DFT results

With r2SCAN, we obtain for a defect pair of zirconium incorporated on the hafnium sublattice and carbon incorporated on the oxygen sublattice in baddeleyite-type HfO$_2$ (charge +3, at a 3-fold site of O, C1 symmetry, local vibrational mode: the highest of 2) (remark: its lab check passed, but had no case like this) a change in harmonic wavenumber when the defect's carbon-12 atom is replaced by carbon-13 of -24.2 cm-1 and a Δω$_{harm}$ (¹⁶O → ¹⁸O at an O site 1.39 Å from the defect C) of -16.9 cm-1. With r2SCAN, we obtain for an O atom (bonded to 3 In and 1 Ga; 3.33 Å from the defect) at interstitial H (charge +1; as a hydroxyl; nearest metals In at 2.6 Å, Ga at 2.6 Å, In at 2.7 Å, Ga at 2.8 Å and In at 2.8 Å) in amorphous In-Ga-Zn oxide (In:Ga:Zn = 2:1:1) (remark: such values missed their lab check; a learned potential made the glass; the sign means little, as η is near 1) a ¹⁷O quadrupolar coupling constant C_Q of -1.50 MHz and an electric-field-gradient (EFG) asymmetry η of 0.93. With DD-PBE0 on HSE06 geometries, we obtain for arsenic incorporated on the oxygen sublattice in monoclinic Ga$_2$O$_3$ (charge +2, spin 1/2, on the O site with 3 Ga at a mean 1.91 Å, about C1 symmetry, nucleus: O with 3 Ga at 1.86 to 1.96 Å, 2.66 Å from the atom with the most spin) (remark: this charge is never the stable one) an isotropic ¹⁷O HFCC of -41.3 MHz, a ¹⁷O anisotropic HFCC A$_{aniso}$ (A∥ = A$_{iso}$ + 2A_aniso) of -11.7 MHz, a quadrupolar coupling constant χ of oxygen-17 of 4.50 MHz and a ∫(ρ↑ − ρ↓) dV over the atom's Voronoi cell of 0.076 electrons. Calculations on Al(CH3CH(CH2)CH3)2Cl adsorbed on Al-terminated RuAl(100) with optB88-vdW//rev-vdW-DF2 (remark: the same calculation in rev-vdW-DF2 missed its lab check on binding energies) yield a harmonic free energy of adsorption at 10 Pa and 200 °C of -0.65 eV, a harmonic free energy of adsorption at 10 Pa and 300 °C of -0.34 eV and a harmonic free energy of adsorption at 10 Pa and 400 °C of -0.04 eV. With HSE06 on r2SCAN geometries, we obtain for the recoil ejection of SiF from the surface of β-Si3N4(0001) with 6.0 F and 6.0 NH per nm² (kick along the outward normal to the group SiF as a whole, which has 3 Si-N bonds to the surface and whose Si lies 1.28 Å below the highest atom, 1.50 nm² cell at 0 K) (remark: not checked against measurements) an energy to remove a neutral SiF fragment to infinity without any relaxation of 13.37 eV. Calculations on the gas-phase ion-pair formation e⁻ + GeH3F → GeH2F⁺ + H⁻ + e⁻ with CCSD(T)//ωB97X-D3(BJ) (remark: not checked against measurements) yield a thermochemical threshold at 0 K of 11.14 eV. Calculations on dissociative electron capture by gaseous CF$_3$NF$_2$ to give NF$_2$CF$_2$ + F⁻ (parent molecule: pentafluoromethylamine) with r2SCAN-D4//ωB97X-D3(BJ) (remark: not checked against measurements) yield a thermochemical threshold at 0 K of 1.94 eV. With transition-state theory on optB88-vdW//r2SCAN+rVV10, we obtain for RuO4 adsorbed on a full inhibitor layer of pivalic acid (bound by tBuCOOH + OH* → C5H9O2* + H2O; 0.7 per nm²) on methylated a-SiO$_2$ representing SiOCH, with surface densities of 2.8 nm⁻² for Si-CH$_3$ and 1.4 nm⁻² for OH (1.45 nm² cell) (remark: not checked against measurements; one patch of a glass that a learned potential made; the slab may have a lower form; with estimated vibrations) an Arrhenius activation energy of molecular desorption at 250 °C of 0.60 eV, a decadic logarithm of the molecular desorption rate constant in s⁻¹ at 150 °C of 8.3, a decadic logarithm of the molecular desorption rate constant in s⁻¹ at 250 °C of 9.7 and a decadic logarithm of the molecular desorption rate constant in s⁻¹ at 350 °C of 10.6. Calculations on an isolated Mo adatom on Co(0001) whose top layer contains Ga at a fraction of 1/4 with RPBE (remark: the added element's arrangement is assumed) yield an adatom–Co bond length (shortest) at the most stable site of 2.23 Å, an adsorption height at the most stable site, measured from the clean surface's topmost atom of 1.28 Å, a Bader charge q in the most favorable site of 0.35 e and a Hirshfeld spin moment (absolute value) of the adsorbed atom at its global-minimum adsorption site of 0.66 μ_B. With DD-RSH-CAM, we obtain for germanium incorporated on the hafnium sublattice in zircon-type HfSiO$_4$ (remark: a further charge may be stable) a lowest stable charge state of -2 e. With HSE06 at r2SCAN's lattice, we obtain for a defect pair of the hydrogen interstitial and titanium incorporated on the hafnium sublattice in Hf1 O4 Zr1 (space group #7) (polar orthorhombic phase, Hf and Zr in alternate (001) planes, charge +1, C1 symmetry, local vibrational mode: the 2nd highest of 2, a bend or wag of H across its bond to O) a harmonic frequency ω of 954 cm-1. With LAK on r2SCAN geometries, we obtain for an O atom (bonded to 1 In and 3 Zn; 3.71 Å from the defect) at interstitial H (charge +1; as a hydroxyl; nearest metals Zn at 2.4 Å, Zn at 2.5 Å, Zn at 2.6 Å, In at 2.8 Å and In at 3.6 Å) in amorphous In-Ga-Zn oxide (In:Ga:Zn = 4:2:3) (remark: such values missed their lab check; a learned potential made the glass; includes a lasting rearrangement of the glass) a ¹⁷O quadrupolar coupling constant C_Q of 2.26 MHz. Calculations on the hydrogen interstitial in cubic CeO$_2$ with r2SCAN with HSE06 band edges (remark: not checked against measurements) yield an upper limit of the stable charge-state range of 1 e and a lowest stable charge state of -1 e. Calculations on the etch step Cl(g) → Cl (on its neighbour Si), with the surface's Ge-Si (the named bond) parted (the first reaction of Cl• near the Ge-Si dimer bond of (*Si)2(*SiCl)GeCl; Ge in place of the reacting Si atom) on Si(100)-(2×1):Cl with one Cl on each dimer atom (1.18 nm² cell) with RPBE//r2SCAN+rVV10 (remark: not checked against measurements; without the halogen atom's spin-orbit coupling) yield an E$_{ads}$ of the reactant prior to reaction (more negative = stronger binding) of -0.13 eV. With binary-encounter-Bethe (BEB) theory on Hartree-Fock orbitals with an ωB97M-V threshold, we obtain for gaseous BCl2(NH3) (name: amminedichloroboron) (remark: not checked against measurements) a total EI cross section (8 eV) of 0.259 Å², a total EI cross section (10 eV) of 0.630 Å², a total EI cross section (12 eV) of 1.02 Å², a total EI cross section (15 eV) of 2.52 Å², a total EI cross section (20 eV) of 5.07 Å² and a total EI cross section (30 eV) of 8.57 Å². Calculations on a Ga atom (bonded to 6 O at 1.85 to 2.31 Å) in low-density a-InGaZnO$_4$ (ρ = 5.53 g/cm³) (defect-free, quenched sample 7) with LAK on r2SCAN geometries (remark: such values missed their lab check; a learned potential made the glass; the sign means little, as η is near 1) yield a quadrupole interaction constant C_Q of the ⁷¹Ga nucleus of 30.4 MHz. Calculations on SiF$_2$ adsorbed on the (10$\bar{1}$2) facet of TaSi$_2$ with Si as the terminating layer with detailed balance with unit sticking on rev-vdW-DF2 (remark: this method missed its lab check on binding energies) yield a log10 of the desorption rate constant in s⁻¹ at 200 °C of -1.1, a log10 of the desorption rate constant in s⁻¹ at 300 °C of 1.9 and a log10 of the desorption rate constant in s⁻¹ at 400 °C of 4.0. With LAK on r2SCAN geometries, we obtain for an O atom (bonded to 2 In and 2 Zn at 1.93 to 2.35 Å) in amorphous multicomponent oxide with In, Ga and Zn cations in a mole ratio of 3:1:2 (defect-free, quenched sample 6) (remark: such values missed their lab check; a learned potential made the glass) a ¹⁷O quadrupolar coupling constant C_Q of -1.62 MHz. Calculations on the Al(acac)(CH$_3$) adsorbate on the (111) facet of nickel (acac: acetylacetonate) with RPBE//rev-vdW-DF2 (remark: the same calculation in rev-vdW-DF2 missed its lab check) yield a formation energy referenced to solid Al and gas-phase CH$_4$, H$_2$O and H$_2$ of 5.55 eV. With PBEsol, we obtain for zinc blende ZnO with uncompensated vacancies on 4.17% of the O sites (stress-free, Zn48O46 cell) (remark: not checked against measurements) an energy relative to the wurtzite phase of 14.0 meV per formula unit. With harmonic transition-state theory on RPBE//rev-vdW-DF2, we obtain for CCC* → C2* + C* on Ru(10$\bar{1}$1) a base-10 logarithm of the forward reaction rate constant in s⁻¹ at 200 °C of 4.4, a base-10 logarithm of the forward reaction rate constant in s⁻¹ at 300 °C of 5.9, a base-10 logarithm of the forward reaction rate constant in s⁻¹ at 400 °C of 7.0 and a log10 of the site-normalized backward rate constant in s⁻¹ at unit coverages, 300 °C of 0.5. With optB88-vdW//rev-vdW-DF2, we obtain for *CHCHCHCHCHO + *O → *CHCHCHCCHO + *OH on Cu(111) (remark: not checked against measurements) a reaction energy at infinite separation of the adsorbed species of -0.08 eV. With r2SCAN+rVV10, we obtain for the reaction AcOH → C2H3O* + O* + H* (in which further bonds part too; AcOH = acetic acid) on clean molybdenum (110) surface (1.12 nm² cell) a d$_{TS}$(O–H) of the bond cleaved in the reaction of 1.26 Å, a lower bound on the imaginary frequency along the reaction coordinate at the transition state of 1409 cm-1 and a ZPE contribution to the energy of the transition state measured from the separated reactants of -0.21 eV. Calculations on Co dissolved in N1 Ta1 (space group #187) (rich limits set by the pure elements or spontaneous vacancies, ignoring other compounds) with optB86b-vdW on r2SCAN geometries (remark: the same calculation in r2SCAN missed its lab check; this route is in doubt) yield an activation energy for N-vacancy-mediated diffusion at equilibrium under Ta-rich conditions, referenced to the most stable site of 6.20 eV and an activation energy for N-vacancy-mediated diffusion at equilibrium under N-rich conditions, referenced to the most stable site of 14.21 eV. Calculations on a single H substituting for one O in amorphous In–Ga oxide of composition In:Ga = 1:2 (mean over 7 sites with 1 In + 2 Ga around the site, Fermi level at the conduction band minimum, against ½O2 and ½H2) with HSE06 (remark: a learned potential made the glass; not checked against measurements) yield an energy of formation for charge state +1 of 3.45 eV. With r2SCAN, we obtain for an O atom (bonded to 1 In and 3 Ga; to 1 In and 2 Ga without the defect; 3.33 Å from the defect) at an O vacancy holding one H (charge -1; as H on metal; the missing O was bonded to 1 In and 2 Ga; nearest metals Ga at 1.7 Å, In at 1.8 Å, Ga at 2.3 Å, Ga at 3.2 Å and Ga at 3.3 Å) in amorphous multicomponent oxide with In, Ga and Zn cations in a mole ratio of 1:4:1 (remark: not checked against measurements; a learned potential made the glass; metals trap two of the electrons, and in HSE06 such forms are almost never as stable as charge +1; without the cell's charged background, about 0.2 eV higher per unit of positive charge; with the core hole its sign may differ) an initial-state O 1s core-level binding energy shift relative to the O average in the defect-free film of 0.22 eV and a change in the atom's initial-state O 1s binding energy on introducing the defect of 0.08 eV. Calculations on In at the coincidence interface of Mo(110) with Al-terminated α-Al2O3(0001) (substituting on the most compressed Mo site, one solute atom per 0.77 nm², matched at 11:4 surface cells, rotated by 7.1°, Al2O3 strained by 2.4% and -3.9%) with r2SCAN (remark: not checked against measurements; an idealized interface, with no sites tried inside the Al2O3; the cell's two interfaces act on each other across the thin layer) yield an E$_{seg}$ vs. substitutional solute in bulk Mo (E$_{seg}$ < 0: segregation favored) of 0.36 eV. Calculations on initially clean bixbyite In$_2$O$_3$(111) with 4.5 adsorbed H atoms per nm² (1.78 nm² cell) with rev-vdW-DF2//r2SCAN+rVV10 (remark: a rebuilt layer, which a real surface needn't reach; electrons probably enter the slab's conduction band, so it's sensitive to the cell and method) yield a ΔV$_{vac}$ relative to the unmodified surface, referenced to the bulk-like potential in the slab interior of -0.86 eV. With PBE0-D3(BJ)/SMD//B3LYP-D4, we obtain for the aqueous cleavage of the Si-F bond of Si(OSiH3)2(OH)-F (a cluster model of fluorinated SiO2) by OH⁻ (3 further explicit waters, etchant at 1 mol/L, an alternative to the lowest path found, associative path) (remark: this method missed its lab check) an overall free-energy barrier ΔG‡ (25 °C, largest climb from the reactants or any earlier minimum) of 70.4 kJ mol⁻¹. With r2SCAN + spin-orbit coupling + Boltzmann transport with a constant mean free path, we obtain for Pd16S7 (space group I-43m) (r2SCAN structure) (remark: the same calculation in r2SCAN missed its lab check) a weak-field ordinary Hall coefficient at 295 K of 3.09 ×10⁻¹⁰ m³/C. With r2SCAN-D4//ωB97X-D3(BJ), we obtain for dissociative electron capture by gaseous Ga(GeH$_3$)Cl$_2$ to give Ga(GeH$_3$)Cl + Cl⁻ (remark: not checked against measurements) a thermochemical threshold at 0 K of 0.64 eV. Calculations on H atom transfer from adsorbed SiHCl$_3$ to the Si-terminated (112) surface of tetragonal MoSi$_2$, leaving SiCl$_3$* with harmonic transition-state theory on RPBE//rev-vdW-DF2 yield a log10 of the site-normalized backward rate constant in s⁻¹ at unit coverages, 300 °C of -3.4 and a log₁₀ of the surface reaction probability per collision from the gas phase at 300 °C of -11.7.